Simulation summary

r²SCAN on HSE06 geometries predicts that the (Si_C + O_i) complex in 4H-SiC (4H polytype, charge -1, spin 1/2, on the hexagonal site of C, about Cs symmetry, nucleus: Si with 1 O at 1.82 Å, 3 C at 1.89 to 1.90 Å and 1 Si at 2.24 Å, 2.24 Å from the atom with the most spin) (remark: this charge is never the stable one; the isotropic part lacks core polarization) has a Fermi-contact hyperfine coupling a for silicon-29 of -75.0 MHz and an anisotropic ²⁹Si hyperfine constant b (A∥ = a + 2b) of -21.3 MHz. DD-PBE0 on HSE06 geometries gives S on Si's site next to S on Si's site in diamond cubic Si [Fd-3m] (charge +1, spin 1/2, about D3d symmetry, nucleus: Si with 4 Si at 2.35 to 2.37 Å, 5.91 Å from the atom with the most spin, mean of 12 alike) (remark: probably depends on the cell's size; sensitive to the k-mesh; the isotropic part lacks core polarization) a Fermi-contact hyperfine coupling a for silicon-29 of -10.5 MHz and an anisotropic ²⁹Si hyperfine constant b (A∥ = a + 2b) of -0.36 MHz.